Computed values

An O atom (bonded to 2 Si at 1.59 Å with an angle of 146°; 1.9 Å into the amorphous SiO2 from the SiO2/HfO2 interface nearest the channel's upper face) in a stack of HfO2/SiO2 on Si(110) was studied in HSE (remark: one small model of the interface), where its q_O (IAO, ground state) equals -0.92 e.